Simulation summary

barium iridium platinum germanide Ba2IrPt3Ge4 (P-4m2, tetragonal) by r²SCAN -> density of states within about 0.4 eV of the Fermi level 0.523 states/eV per atom
α′-Ag3In by rSCAN -> density of states within about 0.2 eV of the Fermi level 0.291 states/eV per atom, mean Fermi velocity 12.64 10⁵ m/s
MgHfFe4 (F-43m), neutral Fe-on-Hf antisite, 24-atom cell by PBEsol+DMFT -> largest lasting moment of a d shell in the paramagnet 2.319 μB, largest instantaneous moment of a d shell 2.638 μB
Y8GeAs4S3 (R-3m) by r²SCAN -> lattice constant a 8.111 Å, lattice constant c 19.84 Å